Simulation summary

gas-phase ion-pair formation e⁻ + SiMe(OEt)2 → Si(OEt)2⁺ + CH3⁻ + e⁻ | CCSD(T)//ωB97X-D3(BJ) (remark: not checked against measurements) | reaction threshold energy from thermochemistry at 0 K: 10.01 eV
the gas-phase dissociative electron attachment e⁻ + Rh(NH2)3 → Rh(NH2)2 + NH2⁻ | ωB97M-V//ωB97X-D3(BJ) (remark: not checked against measurements) | reaction threshold energy from thermochemistry at 0 K: 2.03 eV
the gas-phase dissociative ionization e⁻ + NiH(dmap) → Ni(dmap) + H⁺ + 2 e⁻, dmap: 1-dimethylamino-2-propoxo | PBE0-D3(BJ)//ωB97X-D3(BJ) (remark: not checked against measurements) | reaction threshold energy from thermochemistry at 0 K: 16.44 eV
gas-phase dissociative electron attachment e⁻ + MeCpH → C6H7 (SMILES [CH2]C1=CC=CC1) + H⁻, parent molecule: 1-methylcyclopentadiene | r2SCAN-D4//ωB97X-D3(BJ) (remark: not checked against measurements) | reaction threshold energy from thermochemistry at 0 K: 2.49 eV
gas-phase ion-pair formation e⁻ + Si(allyl)F3 → Si(allyl)F2⁺ + F⁻ + e⁻ | CCSD(T)//ωB97X-D3(BJ) (remark: not checked against measurements) | reaction threshold energy from thermochemistry at 0 K: 10.94 eV
gas-phase dissociative electron attachment e⁻ + CuH(hfac) → Cu(hfac)⁻ + H, hfac: hexafluoroacetylacetonato | r2SCAN-D4//ωB97X-D3(BJ) (remark: not checked against measurements; the double hybrid and the other functionals disagree) | reaction threshold energy from thermochemistry at 0 K: 0.38 eV
dissociative electron ionisation of isolated GeH(NH2)3 (products: GeH(NH2)2, NH2⁺, 2 e⁻) | B2GP-PLYP-D3(BJ)//ωB97X-D3(BJ) (remark: not checked against measurements) | reaction threshold energy from thermochemistry at 0 K: 14.79 eV
WCl4⁺ + Br + 2e⁻ channel in electron ionization of gaseous WCl4Br | PBE0-D3(BJ)//ωB97X-D3(BJ) (remark: not checked against measurements) | reaction threshold energy from thermochemistry at 0 K: 10.27 eV
the gas-phase dissociative ionization e⁻ + SnHF → SnH + F⁺ + 2 e⁻ | PBE0-D3(BJ)//ωB97X-D3(BJ) (remark: not checked against measurements) | reaction threshold energy from thermochemistry at 0 K: 22.23 eV
the gas-phase dissociative electron attachment e⁻ + InMe(nBu) → InMe + nBu⁻ | CCSD(T)//ωB97X-D3(BJ) (remark: not checked against measurements) | reaction threshold energy from thermochemistry at 0 K: 0.88 eV
loss of O⁻ from IrO2I2 on gas-phase electron attachment to leave neutral IrOI2 | ωB97M-V//ωB97X-D3(BJ) (remark: not checked against measurements) | reaction threshold energy from thermochemistry at 0 K: 1.76 eV
gas-phase ion-pair formation e⁻ + MeSH → CH3⁺ + SH⁻ + e⁻, parent molecule: methanethiol | ωB97M-V//ωB97X-D3(BJ) (remark: not checked against measurements) | reaction threshold energy from thermochemistry at 0 K: 10.64 eV
gas-phase dissociative electron attachment e⁻ + ZrCpMe → ZrCp⁻ + CH3 | ωB97M-V//ωB97X-D3(BJ) (remark: not checked against measurements; spin-contaminated) | reaction threshold energy from thermochemistry at 0 K: 2.46 eV
dissociative electron ionisation of isolated Al(SiH3)Cl2 (products: AlCl2, SiH3⁺, 2 e⁻) | PBE0-D3(BJ)//ωB97X-D3(BJ) (remark: not checked against measurements) | reaction threshold energy from thermochemistry at 0 K: 11.14 eV
gas-phase dissociative ionization e⁻ + ZrCp(NMe2) → Zr(NMe2)⁺ (rearranged) + Cp + 2 e⁻ | B2GP-PLYP-D3(BJ)//ωB97X-D3(BJ) (remark: not checked against measurements) | reaction threshold energy from thermochemistry at 0 K: 10.22 eV
Rh(CO)3⁺ + H + 2e⁻ channel in electron ionization of gaseous RhH(CO)3 | r2SCAN-D4//ωB97X-D3(BJ) (remark: not checked against measurements) | reaction threshold energy from thermochemistry at 0 K: 10.68 eV
gas-phase dissociative ionization e⁻ + AlH2(NHtBu) → AlH(NHtBu)⁺ + H + 2 e⁻ | PBE0-D3(BJ)//ωB97X-D3(BJ) (remark: not checked against measurements) | reaction threshold energy from thermochemistry at 0 K: 9.64 eV
the gas-phase dissociative electron attachment e⁻ + 1-C6H12 → CH3CH2CHCH2CHCH2 + H⁻, parent molecule: 1-hexene | PBE0-D3(BJ)//ωB97X-D3(BJ) (remark: not checked against measurements) | reaction threshold energy from thermochemistry at 0 K: 3.45 eV
gas-phase dissociative electron attachment e⁻ + ZrCl3(OMe) → ZrCl2(OMe) + Cl⁻ | CCSD(T)//ωB97X-D3(BJ) (remark: not checked against measurements) | reaction threshold energy from thermochemistry at 0 K: 1.47 eV
the gas-phase dissociative ionization e⁻ + TaOI2 → TaOI + I⁺ + 2 e⁻ | r2SCAN-D4//ωB97X-D3(BJ) (remark: not checked against measurements; includes a large, rough spin-orbit shift; a ground state's spin is unsure) | reaction threshold energy from thermochemistry at 0 K: 14.20 eV
the gas-phase dissociative electron attachment e⁻ + GeHBr3 → GeBr3 + H⁻ | r2SCAN-D4//ωB97X-D3(BJ) (remark: not checked against measurements) | reaction threshold energy from thermochemistry at 0 K: 2.30 eV
the gas-phase dissociative electron attachment e⁻ + HfF4(thf) → HfF4⁻ + THF, thf: tetrahydrofuran | r2SCAN-D4//ωB97X-D3(BJ) (remark: not checked against measurements) | reaction threshold energy from thermochemistry at 0 K: 0.59 eV
gas-phase dissociative ionization e⁻ + Nb(NtBu)Br3 → Nb(NtBu)Br2 + Br⁺ + 2 e⁻ | B2GP-PLYP-D3(BJ)//ωB97X-D3(BJ) (remark: not checked against measurements) | reaction threshold energy from thermochemistry at 0 K: 15.80 eV
the gas-phase dissociative ionization e⁻ + ScF3 → ScF2 + F⁺ + 2 e⁻ | r2SCAN-D4//ωB97X-D3(BJ) (remark: not checked against measurements) | reaction threshold energy from thermochemistry at 0 K: 24.30 eV